r2SCAN+rVV10 gives MgAl2S4 (R-3m) (remark: doubtful: it includes the strain energy of another functional's geometry) an E_f of -1.4 eV/atom. DFT-HSE06 gives chalcopyrite CuAlS2 (I-42d) a largest normal-mode wavenumber at the simulation cell's Brillouin-zone center of 443.3 cm-1.